Relaxed structures from a DFT study of an O vacancy near the interface of amorphous La2O3 on amorphous SiO2

They can include metastable forms and reference structures, such as a clean host or a free molecule. Learned potentials proposed many of the starting structures, and made any amorphous part.

A periodic cell (La36O123Si35, charge +1, net moment 1 μB), relaxed in HSE06:
194
Lattice="11 0 0 0 11 0 0 0 26.0342" pbc="T T T"
O 4.54 5.793 0.007
La 4.91 10.454 0.047
Si 1.346 3.879 0.076
O 5.701 8.119 0.271
O 0.959 8.181 0.313
La 1.331 0.857 0.457
O 7.413 10.808 0.587
O 9.972 0.421 0.842
La 8.71 2.999 0.774
O 2.718 3.355 0.844
O 0.105 3.249 0.902
La 10.317 6.469 0.893
O 3.027 10.462 1.078
La 2.786 7.034 1.376
O 6.057 3.302 1.578
O 8.782 4.975 2.19
O 5.39 10.615 2.436
La 7.252 9.019 2.472
O 0.889 6.149 2.578
O 9.504 8.304 2.581
La 6.476 5.334 2.814
O 8.582 2.047 2.867
O 4.109 5.756 2.948
O 1.299 0.894 2.958
La 10.054 0.067 3.295
La 2.761 3.876 3.281
La 6.332 1.576 3.426
O 2.697 8.305 3.383
La 3.164 10.587 3.425
O 6.376 7.517 4.022
O 4.022 2.26 4.156
La 9.662 3.913 4.173
La 0.183 7.602 4.212
O 7.915 10.29 4.363
O 6.949 4.057 4.57
O 1.026 3.711 4.799
La 3.983 7.166 4.954
O 0.273 9.85 4.963
O 10.16 1.688 5.053
La 1.337 1.567 5.633
O 10.045 5.761 5.625
O 3.574 4.982 5.668
O 6.271 1.393 5.78
O 3.032 10.693 5.919
O 1.772 7.394 6.116
La 7.346 8.54 6.055
La 5.31 3.484 6.179
La 8.445 0.968 6.412
La 1.397 5.143 6.711
O 5.206 8.195 6.85
La 1.329 9.509 7.048
O 1.573 2.771 7.637
O 8.699 3.021 7.61
O 7.34 10.309 7.621
La 4.835 10.666 7.581
La 8.762 5.537 7.732
O 10.525 0.149 7.836
O 8.686 7.835 7.789
O 6.228 4.957 8.017
O 4.986 2.067 8.307
O 10.866 5.103 8.545
O 2.79 10.196 8.648
La 4.888 6.78 8.932
La 10.598 2.581 9.036
O 2.862 5.524 8.996
La 9.2 9.717 9.14
La 7.017 2.949 9.286
La 3.155 3.039 9.374
O 5.055 9.075 9.857
O 8.839 1.393 10.069
O 8.426 4.657 10.116
La 0.916 5.975 10.37
O 10.885 8.325 10.426
O 1.055 3.606 10.676
La 2.981 10.067 10.845
O 2.689 1.323 10.928
O 5.939 6.553 11.157
O 8.434 9.798 11.383
O 6.491 2.422 11.584
O 4.132 3.824 11.577
La 6.332 8.815 11.704
La 7.998 5.326 12.144
La 8.486 1.124 12.23
Si 5.349 3.161 12.438
O 4.927 10.606 12.405
La 1.919 2.65 12.569
La 10.242 8.709 12.587
O 10.606 6.216 12.66
La 4.289 6.02 12.858
O 0.005 1.427 12.969
O 1.557 9.684 12.953
O 1.94 5.107 13.122
O 8.823 3.356 13.23
O 5.972 4.427 13.229
O 8.153 7.593 13.334
O 4.583 2.092 13.43
Si 4.75 0.488 13.725
Si 0.563 5.602 13.817
O 5.675 7.645 13.909
O 9.499 10.647 13.949
O 3.332 0.14 14.422
Si 10.596 0.733 14.388
Si 2.043 10.141 14.411
O 10.821 4.386 14.611
Si 7.134 7.726 14.601
O 6.086 0.339 14.654
Si 9.473 3.45 14.696
O 0.933 6.763 14.934
O 0.869 0.026 15.136
O 9.937 1.985 15.246
O 2.504 8.823 15.251
O 3.523 6.297 15.412
O 7.333 9.137 15.383
O 8.341 4.099 15.681
O 7.47 6.571 15.691
Si 2.228 7.318 15.725
Si 6.708 10.514 15.917
O 5.691 4.766 16.194
Si 7.295 5.127 16.373
Si 4.269 5.397 16.61
O 7.829 0.39 16.687
O 5.48 10.232 16.925
O 3.166 4.275 16.982
O 2.109 7.343 17.336
O 1 2.874 17.735
O 4.498 6.421 17.836
Si 8.312 1.144 18.03
O 7.654 5.151 17.964
O 9.92 1.327 18.113
O 7.603 2.59 18.187
Si 2.41 3.51 18.192
Si 3.347 7.43 18.395
O 3.928 8.907 18.535
Si 5.206 9.87 18.468
O 3.423 2.344 18.644
Si 10.786 2.534 18.76
O 9.8 3.815 18.925
Si 8.182 3.933 18.895
O 6.538 9.148 19.084
O 4.857 0.216 19.293
O 7.88 0.338 19.347
O 1.992 4.516 19.398
Si 3.786 1.292 19.811
O 2.871 6.924 19.824
Si 7.627 9.913 20.017
O 0.402 2.154 20.216
O 9.07 9.209 20.244
O 2.457 0.519 20.304
O 7.662 4.062 20.42
Si 2.526 5.525 20.537
O 4.416 2.17 21.02
Si 1.126 1 21.102
O 3.863 4.825 21.102
O 0.358 8.211 21.198
O 0.064 10.801 21.199
Si 10.28 9.405 21.326
O 6.865 10.149 21.414
O 1.508 5.936 21.737
Si 4.415 3.536 21.876
Si 7.473 3.832 22.001
Si 1.366 7.489 22.241
O 2.891 8.094 22.235
O 5.897 3.869 22.375
O 1.654 1.549 22.534
O 8.029 2.388 22.517
O 8.154 5.025 22.833
O 9.569 9.384 22.765
Si 6.332 10.091 22.899
O 4.779 9.693 23.097
O 3.525 3.332 23.217
Si 3.89 8.376 23.451
O 6.408 0.545 23.603
O 0.853 7.78 23.743
Si 2.473 2.191 23.78
O 4.915 7.197 23.832
O 7.19 9.023 23.75
Si 7.566 1.664 23.901
Si 8.769 8.704 23.959
O 9.008 7.13 24.079
Si 8.308 5.678 24.301
O 8.813 0.887 24.606
O 1.369 2.975 24.695
O 3.379 1.335 24.809
O 3.057 8.692 24.819
O 0.972 10.345 24.762
Si 1.355 8.83 24.937
O 6.975 2.702 24.956
O 6.866 5.962 25.026
O 9.203 4.889 25.338
Si 5.525 6.844 25.319
O 9.2 9.328 25.382
La 4.864 3.52 25.72
Si 8.846 10.841 25.894
O 1.342 5.455 25.954

A periodic cell (La36O123Si35, charge +1, net moment 1 μB), relaxed in HSE06:
194
Lattice="11 0 0 0 11 0 0 0 26.0342" pbc="T T T"
La 4.942 10.455 0.047
Si 1.357 3.878 0.088
O 5.682 8.121 0.264
O 0.947 8.188 0.288
La 1.351 0.832 0.446
O 7.421 10.806 0.587
O 9.975 0.431 0.846
La 8.738 3.007 0.797
O 0.115 3.244 0.911
O 2.728 3.35 0.857
La 10.337 6.473 0.919
O 3.051 10.407 1.069
La 2.805 7.124 1.36
O 6.001 3.354 1.595
O 8.814 4.968 2.217
O 5.409 10.668 2.45
La 7.296 9.077 2.532
O 0.933 6.171 2.596
O 9.54 8.314 2.595
La 6.48 5.409 2.793
O 1.291 0.841 2.901
O 8.55 2.039 2.901
O 4.135 5.857 2.944
La 10.098 0.094 3.302
La 2.755 4.024 3.267
La 6.303 1.686 3.403
O 2.68 8.34 3.383
La 3.19 10.593 3.42
O 6.412 7.562 4.037
La 9.677 3.962 4.224
La 0.228 7.628 4.241
O 3.76 2.268 4.295
O 8.006 10.236 4.446
O 6.817 4.077 4.511
O 1.04 3.822 4.791
O 10.247 1.739 5.026
La 4.019 7.267 4.976
O 0.334 9.889 5.018
La 1.476 1.666 5.521
O 9.965 5.833 5.636
O 6.317 1.468 5.699
O 3.618 5.091 5.677
O 3.198 10.471 5.912
La 7.47 8.476 6.099
La 5.283 3.509 6.214
O 1.775 7.468 6.153
La 8.463 0.97 6.332
La 1.5 5.194 6.794
O 5.318 8.145 6.88
La 1.397 9.624 7.039
O 1.661 2.757 7.555
O 8.727 3.023 7.577
O 7.41 10.309 7.588
La 4.924 10.547 7.628
O 10.571 0.242 7.804
La 8.813 5.55 7.8
O 8.777 7.851 7.925
O 6.304 4.926 7.975
O 5.097 1.994 8.292
O 10.918 5.024 8.592
O 2.819 10.839 8.708
La 10.621 2.51 8.914
O 2.812 5.726 8.886
La 4.905 6.688 8.904
La 9.29 9.822 9.161
La 7.042 2.937 9.272
La 3.091 2.252 9.378
O 4.87 8.994 9.76
O 8.887 1.361 10.042
O 8.407 4.671 10.142
La 1.127 5.659 10.424
O 0.241 8.911 10.467
O 1.159 3.379 10.635
La 2.649 9.825 10.825
O 2.61 1.022 11.243
O 5.925 6.534 11.161
O 4.1 3.645 11.44
O 8.397 9.775 11.355
O 6.463 2.245 11.528
La 6.248 8.813 11.627
La 8.512 1.11 12.21
La 7.987 5.339 12.157
Si 5.314 3.032 12.333
O 4.786 10.429 12.449
O 10.619 6.243 12.609
La 10.263 8.757 12.577
La 1.947 2.559 12.669
La 4.321 5.948 12.858
O 10.987 1.408 13.016
O 5.946 4.312 13.106
O 1.914 5.068 13.054
O 1.513 9.612 13.079
O 8.802 3.338 13.216
O 8.152 7.602 13.305
O 4.554 2.002 13.375
Si 4.683 0.397 13.71
Si 0.554 5.603 13.77
O 5.673 7.599 13.875
O 9.486 10.624 13.97
Si 10.569 0.718 14.431
O 3.287 0.14 14.495
Si 2.014 10.124 14.509
O 6.044 0.284 14.619
O 10.8 4.39 14.563
Si 7.13 7.721 14.568
Si 9.458 3.443 14.677
O 0.951 6.743 14.896
O 0.83 0.021 15.209
O 9.911 1.988 15.262
O 3.518 6.272 15.4
O 2.49 8.82 15.362
O 7.313 9.118 15.375
O 8.335 4.1 15.665
O 7.47 6.56 15.659
Si 2.221 7.286 15.735
Si 6.688 10.501 15.894
O 5.689 4.755 16.156
Si 7.29 5.125 16.357
O 7.809 0.402 16.643
Si 4.266 5.372 16.597
O 5.484 10.224 16.932
O 3.171 4.241 16.968
O 2.094 7.25 17.347
O 0.991 2.861 17.726
O 4.503 6.389 17.826
Si 8.291 1.137 17.998
O 7.638 5.144 17.95
O 9.899 1.318 18.1
O 7.585 2.584 18.18
Si 2.403 3.493 18.185
Si 3.346 7.392 18.386
O 3.909 8.878 18.491
Si 5.188 9.846 18.464
O 3.409 2.328 18.651
Si 10.77 2.524 18.746
O 9.788 3.808 18.904
Si 8.17 3.927 18.886
O 6.505 9.12 19.11
O 4.824 0.184 19.296
O 7.848 0.312 19.299
O 1.986 4.513 19.379
Si 3.768 1.272 19.815
O 2.896 6.908 19.829
Si 7.608 9.906 20.01
O 0.383 2.148 20.206
O 9.055 9.207 20.237
O 2.434 0.51 20.312
O 7.666 4.059 20.418
Si 2.524 5.51 20.528
O 4.412 2.144 21.023
Si 1.103 1.001 21.104
O 3.851 4.796 21.094
O 0.354 8.215 21.177
O 0.039 10.805 21.204
Si 10.266 9.401 21.318
O 6.874 10.182 21.416
O 1.502 5.934 21.721
Si 4.412 3.514 21.872
Si 7.471 3.832 22.001
Si 1.362 7.489 22.218
O 2.886 8.098 22.217
O 5.892 3.859 22.367
O 1.633 1.561 22.532
O 8.027 2.391 22.528
O 8.143 5.022 22.845
O 9.56 9.364 22.758
Si 6.328 10.109 22.896
O 4.774 9.703 23.08
O 3.526 3.319 23.217
Si 3.887 8.383 23.431
O 6.4 0.557 23.615
O 0.843 7.775 23.719
Si 2.465 2.186 23.78
O 4.92 7.21 23.812
O 7.182 9.042 23.754
Si 7.565 1.672 23.916
Si 8.759 8.706 23.962
O 8.98 7.132 24.092
Si 8.292 5.677 24.315
O 8.816 0.89 24.606
O 1.375 2.981 24.702
O 0.967 10.344 24.737
O 3.367 1.324 24.806
O 3.047 8.685 24.797
Si 1.345 8.827 24.908
O 6.981 2.704 24.982
O 6.84 5.946 25.031
Si 5.507 6.85 25.306
O 9.189 4.898 25.36
O 9.207 9.335 25.377
La 4.856 3.544 25.705
Si 8.854 10.845 25.894
O 1.349 5.455 25.978
O 4.503 5.811 26.019

A periodic cell (La36O123Si35), relaxed in HSE06:
194
Lattice="11 0 0 0 11 0 0 0 26.0342" pbc="T T T"
Si 1.385 3.876 0.073
La 4.929 10.444 0.066
O 5.728 8.102 0.253
O 1.001 8.185 0.324
La 1.361 0.856 0.473
O 7.436 10.823 0.578
O 9.998 0.419 0.821
La 8.755 2.997 0.77
O 2.751 3.338 0.839
O 0.144 3.248 0.899
La 10.357 6.455 0.894
O 3.05 10.472 1.086
La 2.831 7.023 1.384
O 6.105 3.292 1.54
O 8.84 4.949 2.179
La 7.28 8.995 2.44
O 5.412 10.59 2.409
O 9.516 8.214 2.526
O 0.947 6.126 2.569
O 8.621 2.04 2.846
La 6.519 5.344 2.774
O 1.312 0.842 2.944
O 4.144 5.721 2.913
La 10.081 0.033 3.286
La 2.777 3.852 3.311
La 6.365 1.571 3.369
O 2.794 8.309 3.364
La 3.204 10.603 3.45
O 6.419 7.492 3.96
O 4.032 2.174 4.09
La 9.66 3.887 4.191
La 0.163 7.524 4.215
O 7.946 10.251 4.305
O 6.982 4.107 4.528
O 1.033 3.681 4.82
La 4.026 7.133 4.925
O 10.187 1.641 5.017
O 0.211 9.754 4.952
O 3.589 4.915 5.598
O 10.032 5.762 5.598
La 1.338 1.529 5.692
O 6.405 1.505 5.661
La 7.443 8.506 6.005
O 2.947 10.687 5.991
O 1.794 7.331 6.058
La 5.361 3.487 6.163
La 8.478 0.986 6.387
La 1.453 5.096 6.738
O 5.272 8.197 6.713
La 1.299 9.402 7.026
O 7.381 10.293 7.478
O 8.78 3.029 7.592
O 1.566 2.726 7.672
La 4.891 10.442 7.719
La 8.812 5.567 7.755
O 8.859 7.885 7.762
O 10.578 0.213 7.884
O 6.279 4.95 7.955
O 5.033 2.024 8.267
O 10.915 5.133 8.556
O 2.907 9.594 8.643
O 2.871 5.369 8.915
La 4.896 6.808 8.943
La 10.582 2.528 9.082
La 7.029 2.972 9.236
La 9.125 9.797 9.158
La 3.195 2.94 9.352
O 5.648 8.981 9.514
O 8.721 1.343 10.063
O 8.467 4.665 10.069
La 1.047 5.833 10.388
O 0.065 8.839 10.467
O 1.101 3.571 10.665
La 2.167 9.871 10.742
O 2.59 1.19 10.849
O 5.918 6.485 11.111
O 8.398 9.769 11.419
O 6.487 2.696 11.543
O 4.029 3.845 11.584
La 6.221 8.809 11.628
La 7.889 5.29 12.094
La 8.244 1.052 12.241
Si 5.294 3.285 12.441
La 1.967 2.572 12.542
O 5.823 10.996 12.519
O 10.605 6.294 12.59
La 10.103 8.743 12.661
La 4.168 6.119 12.835
O 10.954 1.511 12.857
O 1.341 9.601 13.029
O 1.869 5.082 13.122
O 8.724 3.33 13.234
O 5.863 4.54 13.274
O 8.049 7.533 13.334
O 4.59 2.164 13.431
Si 4.948 0.588 13.708
Si 0.512 5.667 13.78
O 5.563 7.653 13.934
O 3.468 10.939 13.928
O 9.573 10.701 14
Si 10.646 0.852 14.306
Si 2.075 10.179 14.319
O 10.681 4.532 14.6
Si 7.03 7.74 14.585
Si 9.407 3.504 14.67
O 0.919 6.848 14.886
O 1.068 0.304 14.979
O 5.887 0.536 15.029
O 9.986 2.074 15.216
O 7.25 9.222 15.243
O 2.479 8.938 15.296
O 3.463 6.363 15.433
O 8.265 4.142 15.665
Si 2.187 7.411 15.717
O 7.382 6.653 15.755
Si 6.655 10.504 16.004
O 5.634 4.812 16.227
Si 7.239 5.173 16.378
Si 4.212 5.455 16.616
O 7.846 0.311 16.744
O 3.115 4.328 17.004
O 5.531 10.031 17.056
O 2.054 7.441 17.333
O 1.004 2.852 17.749
O 4.429 6.474 17.852
Si 8.322 1.115 18.049
O 7.625 5.142 17.969
O 9.927 1.308 18.123
O 7.607 2.562 18.185
Si 2.41 3.499 18.198
Si 3.268 7.46 18.422
O 3.454 2.336 18.596
Si 5.201 9.809 18.602
O 3.878 8.909 18.698
Si 10.781 2.526 18.764
O 9.793 3.809 18.903
Si 8.172 3.919 18.879
O 4.878 0.219 19.328
O 6.507 9.1 19.282
O 7.89 0.313 19.366
O 1.989 4.435 19.459
Si 3.8 1.312 19.795
O 2.737 6.893 19.807
Si 7.649 9.919 20.094
O 0.37 2.146 20.233
O 2.461 0.554 20.282
O 9.086 9.196 20.285
O 7.666 4.036 20.412
Si 2.496 5.499 20.56
O 4.416 2.216 20.991
Si 1.133 1.004 21.102
O 3.876 4.873 21.113
O 0.362 8.185 21.226
O 0.102 10.779 21.203
Si 10.304 9.395 21.356
O 6.96 10.271 21.499
O 1.495 5.9 21.779
Si 4.421 3.567 21.87
Si 7.48 3.809 21.993
O 2.902 8.057 22.232
Si 1.373 7.462 22.266
O 5.905 3.885 22.37
O 1.668 1.55 22.529
O 8.002 2.347 22.496
O 8.189 4.987 22.822
O 9.597 9.399 22.795
Si 6.345 10.11 22.941
O 4.795 9.677 23.045
O 3.529 3.341 23.203
Si 3.912 8.366 23.435
O 6.379 0.545 23.689
Si 2.49 2.191 23.776
O 4.943 7.194 23.812
O 0.875 7.772 23.765
O 7.201 9.023 23.768
Si 7.572 1.656 23.91
O 9.018 7.123 24.033
Si 8.782 8.698 23.968
Si 8.337 5.666 24.283
O 8.827 0.862 24.578
O 1.389 2.973 24.689
O 3.405 1.335 24.792
O 3.089 8.697 24.804
O 0.999 10.343 24.761
O 7.025 2.732 24.944
Si 1.387 8.832 24.948
O 6.894 5.953 25
O 9.242 4.895 25.322
Si 5.551 6.832 25.297
O 9.209 9.309 25.396
La 4.891 3.506 25.718
O 1.388 5.449 25.937
Si 8.867 10.837 25.885
O 4.565 5.779 26.011

A periodic cell (La36O123Si35, charge +1, net moment 1 μB), relaxed in HSE06:
194
Lattice="11 0 0 0 11 0 0 0 26.0342" pbc="T T T"
La 4.942 10.456 0.131
O 4.71 5.781 0.202
O 5.772 8.149 0.294
O 0.971 8.164 0.347
La 1.365 0.9 0.368
O 7.454 10.839 0.643
O 2.732 3.366 0.708
O 10.012 0.452 0.831
La 8.751 3.018 0.777
O 0.148 3.34 0.86
La 10.313 6.44 0.88
O 3.003 10.498 1.065
La 2.797 7.005 1.377
O 5.978 3.2 1.548
O 8.726 4.93 2.187
O 0.923 6.067 2.545
O 9.508 8.124 2.48
La 7.342 8.98 2.481
O 5.35 10.622 2.473
La 6.328 5.293 2.712
O 1.39 1.144 2.868
O 8.591 2.063 2.881
La 2.356 3.876 3.11
O 3.974 5.596 3.134
La 10.176 0.19 3.288
O 2.739 8.27 3.303
La 6.433 1.538 3.381
La 3.011 10.538 3.418
O 6.357 7.481 3.939
La 0.176 7.56 4.179
La 9.449 4.034 4.314
O 8.082 10.253 4.327
O 6.846 3.98 4.447
O 3.521 2.661 4.667
O 0.538 9.842 4.657
O 0.905 4.035 4.929
O 10.257 1.762 5.006
La 4.076 7.24 4.962
O 9.533 6.078 5.539
O 6.275 1.362 5.68
La 1.463 1.796 5.67
O 3.079 10.786 5.877
La 5.253 3.494 6.124
O 1.72 7.419 6.071
La 7.513 8.469 6.055
La 8.562 0.979 6.38
O 3.968 5.486 6.442
O 5.351 8.251 6.779
La 1.631 5.236 6.924
La 1.399 9.567 6.96
La 4.936 10.71 7.41
O 8.776 3.079 7.5
O 7.418 10.343 7.51
O 10.518 10.917 7.608
O 1.526 2.823 7.74
La 8.82 5.62 7.816
O 8.639 7.867 7.993
O 6.379 4.898 8.1
O 5 2.066 8.209
O 10.988 5.326 8.61
O 3.008 9.89 8.596
La 4.883 6.536 8.68
O 2.931 5.335 9.051
La 7.065 2.862 9.188
La 10.567 2.893 9.208
La 9.216 9.802 9.168
La 3.162 2.852 9.436
O 8.922 1.337 10.006
O 8.635 4.425 10.11
La 1.219 6.055 10.543
O 0.198 8.768 10.557
O 1.12 3.675 10.759
La 2.53 9.797 10.836
O 2.503 1.202 10.928
O 6.112 6.604 11.074
O 3.136 7.416 11.205
O 6.514 2.436 11.497
O 4.112 3.776 11.536
O 8.405 9.814 11.457
La 6.361 8.791 11.76
La 7.988 5.314 12.065
La 8.522 1.164 12.205
Si 5.369 3.16 12.377
O 4.809 10.469 12.371
La 1.969 2.602 12.611
O 10.631 6.298 12.632
La 4.234 6.112 12.719
La 10.227 8.779 12.677
O 10.988 1.495 13.014
O 5.983 4.439 13.138
O 1.905 5.1 13.149
O 1.449 9.713 13.097
O 8.797 3.376 13.235
O 4.631 2.033 13.33
O 8.132 7.566 13.33
Si 4.717 0.424 13.648
Si 0.539 5.655 13.817
O 5.663 7.67 13.889
O 9.494 10.719 13.997
O 3.299 0.205 14.411
Si 10.582 0.815 14.44
Si 2.008 10.216 14.507
O 6.055 0.266 14.587
O 10.728 4.505 14.637
Si 7.114 7.715 14.598
Si 9.428 3.509 14.705
O 0.925 6.846 14.905
O 0.858 0.143 15.22
O 9.923 2.068 15.284
O 3.499 6.366 15.395
O 2.486 8.913 15.356
O 7.357 9.128 15.366
O 8.268 4.107 15.684
O 7.423 6.584 15.715
Si 2.208 7.377 15.732
Si 6.691 10.496 15.877
O 5.632 4.781 16.171
Si 7.23 5.133 16.376
Si 4.22 5.437 16.579
O 7.787 0.404 16.652
O 3.106 4.321 16.944
O 5.478 10.191 16.9
O 2.072 7.349 17.345
O 0.969 2.905 17.713
O 4.462 6.435 17.829
Si 8.285 1.134 18.002
O 7.583 5.137 17.97
O 9.892 1.335 18.07
O 7.561 2.569 18.192
Si 2.383 3.537 18.161
Si 3.317 7.446 18.393
Si 5.196 9.869 18.449
O 3.905 8.922 18.535
O 3.41 2.369 18.583
Si 10.751 2.543 18.723
O 9.756 3.816 18.9
Si 8.137 3.92 18.885
O 6.511 9.143 19.102
O 4.856 0.242 19.237
O 7.894 0.303 19.318
O 1.991 4.519 19.397
Si 3.78 1.317 19.747
O 2.842 6.948 19.827
Si 7.615 9.902 20.024
O 2.45 0.539 20.236
O 0.368 2.15 20.176
O 9.048 9.179 20.279
O 7.635 4.043 20.418
Si 2.53 5.536 20.526
Si 1.114 0.995 21.038
O 4.407 2.196 20.961
O 3.896 4.861 21.062
O 0.069 10.782 21.141
O 0.366 8.197 21.23
Si 10.285 9.393 21.33
O 6.856 10.177 21.421
O 1.523 5.92 21.746
Si 4.416 3.553 21.828
Si 7.466 3.818 21.999
Si 1.378 7.468 22.268
O 2.912 8.055 22.284
O 5.888 3.849 22.386
O 1.643 1.538 22.472
O 8.026 2.375 22.515
O 8.149 5.022 22.817
O 9.607 9.413 22.788
Si 6.343 10.073 22.913
O 4.804 9.638 23.138
O 3.494 3.359 23.15
Si 3.901 8.337 23.508
O 6.418 0.522 23.636
Si 2.455 2.207 23.702
O 7.219 8.994 23.732
O 0.866 7.754 23.771
Si 7.58 1.65 23.905
O 4.889 7.135 23.932
Si 8.801 8.707 23.963
O 9.055 7.131 24.062
Si 8.347 5.681 24.276
O 8.828 0.875 24.606
O 1.327 2.992 24.597
O 3.356 1.363 24.741
O 0.969 10.314 24.763
O 3.064 8.672 24.869
O 7.007 2.701 24.957
O 6.926 5.982 25.03
Si 1.362 8.805 24.964
O 9.24 4.87 25.299
Si 5.594 6.845 25.389
O 9.195 9.33 25.4
La 4.879 3.495 25.649
O 1.405 5.492 25.856
Si 8.87 10.851 25.909
Si 1.361 3.918 25.987

A periodic cell (La36O123Si35, charge -1, net moment 1 μB), relaxed in HSE06:
194
Lattice="11 0 0 0 11 0 0 0 26.0342" pbc="T T T"
Si 1.342 3.91 0.031
O 4.595 5.7 0.037
La 4.883 10.474 0.164
O 0.971 8.167 0.34
O 5.744 8.026 0.368
La 1.391 0.892 0.488
O 7.475 10.774 0.677
O 10.027 0.416 0.831
La 8.708 3.034 0.792
O 2.684 3.366 0.821
O 0.097 3.3 0.859
La 10.348 6.44 0.912
O 2.964 10.36 1.135
La 2.841 7.01 1.36
O 6.268 3.403 1.564
O 8.83 4.97 2.223
O 9.536 8.21 2.536
La 7.271 8.974 2.497
O 0.961 6.094 2.574
O 5.377 10.462 2.555
La 6.492 5.375 2.789
O 8.584 2.025 2.872
O 4.111 5.709 2.947
O 1.337 0.991 2.959
La 10.082 0.074 3.28
La 6.268 1.569 3.262
La 2.683 3.863 3.276
O 2.707 8.244 3.389
La 3.089 10.531 3.476
O 4.111 2.368 4.131
O 6.362 7.51 4.064
La 9.564 3.894 4.239
La 0.221 7.579 4.166
O 8.04 10.17 4.414
O 7.016 4.189 4.605
O 0.982 3.69 4.845
O 0.46 9.852 4.797
O 10.155 1.635 5.046
La 3.985 7.109 4.955
O 6.354 1.438 5.625
O 10.014 5.788 5.639
La 1.29 1.565 5.699
O 3.539 4.942 5.659
O 3.024 10.753 5.969
La 5.315 3.444 6.085
O 1.762 7.362 6.089
La 7.308 8.517 6.072
La 8.433 0.923 6.385
La 1.382 5.141 6.727
O 5.15 8.172 6.869
La 1.313 9.472 7.014
O 8.692 3.024 7.544
O 7.273 10.309 7.612
O 1.438 2.76 7.72
La 8.725 5.532 7.696
La 4.797 10.581 7.657
O 10.462 10.874 7.675
O 8.577 7.799 7.849
O 6.232 4.899 8.072
O 4.939 2.029 8.236
O 10.847 5.201 8.56
O 2.736 10.062 8.682
O 2.857 5.457 8.888
La 4.854 6.768 8.974
La 9.144 9.696 9.139
La 10.502 2.819 9.175
La 6.972 2.892 9.193
La 3.126 3.036 9.34
O 5.119 9.173 9.813
O 8.851 1.331 10.017
O 8.56 4.444 10.087
La 0.988 6.093 10.37
O 10.817 8.323 10.45
O 1.083 3.704 10.724
O 2.678 1.331 10.918
La 2.991 10.008 10.865
O 6.109 6.539 11.078
O 8.407 9.815 11.435
O 6.47 2.398 11.513
O 4.133 3.839 11.551
La 6.3 8.786 11.688
La 8.014 5.325 12.041
La 8.469 1.123 12.18
Si 5.367 3.175 12.386
O 4.946 10.622 12.428
La 1.953 2.65 12.558
O 10.692 6.245 12.644
La 10.228 8.725 12.599
La 4.258 6.017 12.867
O 10.979 1.5 12.964
O 1.507 9.769 12.972
O 6.03 4.435 13.146
O 8.795 3.373 13.221
O 1.976 5.062 13.273
O 4.614 2.124 13.416
O 8.189 7.544 13.363
Si 4.751 0.521 13.724
Si 0.576 5.626 13.849
O 5.692 7.597 13.921
O 9.494 10.7 13.957
O 3.319 0.201 14.416
Si 10.576 0.804 14.378
Si 2.014 10.22 14.418
O 10.739 4.474 14.65
Si 7.149 7.707 14.599
O 6.056 0.372 14.699
Si 9.428 3.493 14.685
O 0.915 6.812 14.963
O 0.86 0.129 15.147
O 9.914 2.042 15.255
O 2.452 8.91 15.288
O 7.333 9.149 15.336
O 3.507 6.389 15.433
O 8.278 4.106 15.68
Si 2.202 7.394 15.739
O 7.471 6.612 15.761
Si 6.699 10.502 15.91
O 5.655 4.814 16.182
Si 7.263 5.148 16.38
Si 4.242 5.459 16.602
O 7.821 0.361 16.701
O 5.488 10.174 16.931
O 3.139 4.336 16.978
O 2.093 7.407 17.357
O 1 2.9 17.714
O 4.48 6.456 17.852
Si 8.316 1.129 18.025
O 7.607 5.134 17.978
O 9.923 1.329 18.082
O 7.594 2.567 18.185
Si 2.405 3.541 18.18
Si 3.328 7.458 18.419
Si 5.212 9.873 18.484
O 3.428 2.37 18.602
O 3.923 8.927 18.594
Si 10.779 2.545 18.723
O 9.788 3.822 18.876
Si 8.167 3.917 18.887
O 6.537 9.159 19.121
O 4.867 0.249 19.259
O 7.916 0.329 19.357
O 1.99 4.515 19.413
Si 3.787 1.321 19.776
O 2.844 6.929 19.835
Si 7.635 9.92 20.05
O 0.383 2.163 20.181
O 2.453 0.548 20.257
O 9.068 9.191 20.272
O 7.686 4.026 20.42
Si 2.518 5.529 20.557
O 4.415 2.195 20.981
Si 1.118 1.014 21.064
O 3.862 4.84 21.116
O 0.071 10.802 21.148
O 0.371 8.218 21.227
Si 10.29 9.41 21.343
O 6.875 10.187 21.437
O 1.491 5.932 21.75
Si 4.421 3.539 21.877
Si 7.492 3.796 22.006
O 5.912 3.855 22.345
Si 1.37 7.485 22.28
O 2.908 8.048 22.272
O 1.628 1.574 22.488
O 8.039 2.342 22.503
O 8.185 4.987 22.822
O 9.586 9.437 22.781
Si 6.325 10.102 22.924
O 4.781 9.667 23.075
O 3.533 3.303 23.202
Si 3.903 8.36 23.494
O 6.384 0.558 23.62
Si 2.444 2.191 23.757
O 0.848 7.793 23.768
O 7.204 9.043 23.757
Si 7.579 1.645 23.912
O 4.924 7.194 23.901
O 9.021 7.137 23.969
Si 8.783 8.712 23.957
Si 8.342 5.686 24.276
O 8.797 0.827 24.611
O 1.352 3.01 24.645
O 3.302 1.287 24.766
O 3.051 8.694 24.837
O 0.963 10.348 24.79
O 7.037 2.734 24.928
O 6.921 5.984 25.003
Si 1.355 8.84 24.976
O 9.252 4.922 25.315
Si 5.555 6.784 25.375
O 9.211 9.297 25.394
La 4.881 3.33 25.807
O 1.368 5.484 25.9
Si 8.877 10.815 25.927
